Crystal  Symmetry  Case  Functional  Remark  Result
CrC  Fm-3m  -2% biaxial strain in the (001) plane  DFT-PBEsol  -  lowest zone-center optical phonon frequency (negative if imaginary) 431.4 cm⁻¹
Pd4Te3SeCl8  No. 8  -  DFT (LDA)  doubtful: it includes the strain energy of another functional's geometry  ΔEf -0.66 eV atom⁻¹
Zn5SeTe4  No. 8  ε_[001] = +2%, uniaxial  DFT (r2SCAN)  -  directional harmonic mean hole mass ⟨1/mh*⟩⁻¹ 0.244 m_0; strain energy per atom 2.794 meV atom⁻¹; stress along the uniaxial loading direction (positive for tension) 1.709 GPa
CrNi4Se8  No. 216  -  HLE17  not the ground state  density of states within about 0.4 eV of the Fermi energy 0.597 states/eV per atom; spin polarisation of the electronic states near the Fermi level 35.10 %; largest atomic spin magnetic moment 3.556 Bohr magnetons